{"compound": "Al on Zn's site near the interface of amorphous Al2O3 on ZnO(11-20)", "system": "2.3 angstroms inside the ZnO from interface 1", "method": "HISS", "remark": "one site in one model; shallow levels aren't counted", "stable charge state for EF from EV to EC in ZnO [e]": 1}